First-principles data

(110) tetragonal Zr$_{4}$TiN$_{5}$ surface in I4/m, t$_{film}$ = 5.0 Å
functional: HSE03
remark: doubtful: it includes the strain energy of another functional's geometry
surface energy σ: 2.3 J/m2

monoclinic InSbS in C2/m, freestanding sheet, 4 ML
functional: r2SCAN+D4
electron affinity (EA): 3.9 eV

Rb2MoCl4Br2 in I4/mmm
functional: optPBE-vdW
net spin moment: 0.2 Bohr magnetons per atom

trigonal Cu$_{2}$In$_{3}$ in P$\bar{3}$m1, $\mathrm{Sn_{In}}$ center (11-fold site), substituted fraction x = 1/18
functional: r2SCAN
substitution energy E$_{sub}$: 0.3 eV

(100) tetragonal Zr$_{2}$AuAl$_{2}$ surface in P4/mbm, t$_{film}$ = 13.1 Å
functional: r2SCAN+SOC
work function φ: 3.8 eV

orthorhombic Ta$_{2}$Si (ditantalum silicide) in Pnma, (100) slab, t$_{film}$ = 16.8 Å
functional: r2SCAN
mean nearest-neighbour (NN) spacing: 2.564 angstrom
separation of the film's two opposite outermost atomic planes: 15.61 angstrom
smallest interatomic separation: 2.475 angstrom

(100) tetragonal MgLa$_{2}$SiO$_{6}$ surface in I4/m, t$_{film}$ = 5.4 Å
functional: HSE06
IP: 6.5 eV

monoclinic Zn$_{12}$In in C2/m, $\mathrm{V_{Zn}}^{0}$ center (site 3 of 3), indium-rich, 26 atoms/cell
functional: r2SCAN+SOC
remark: doubtful: it includes the strain energy of another functional's geometry
E$_{f}$: 0.1 eV

orthorhombic Fe$_{5}$Co$_{6}$Ge in Immm
functional: PBEsol
mean atomic volume: 11 A^3/atom

orthorhombic Sc$_{2}$BiSbO$_{8}$ in Immm
functional: mTASK
hole effective mass m$_{h}$* harmonically averaged over directions: 1.706 m₀

monoclinic Ag$_{4}$AlGa$_{3}$Te$_{8}$ in Cm
functional: r2SCAN
D$_{calc}$: 5.648 g/cm^3
mean nearest-neighbour (NN) spacing: 2.622 angstrom
cell length a: 12.57 angstrom
unit-cell parameter b: 8.882 angstrom
c lattice constant: 8.892 angstrom
cell angle beta (conventional cell): 90.11 °

tetragonal Ta$_{3}$Nb$_{3}$In$_{2}$ in I4mm
functional: LDA
density of electronic states g(E) within roughly 0.4 eV on either side of the Fermi level: 0.653 states/eV per atom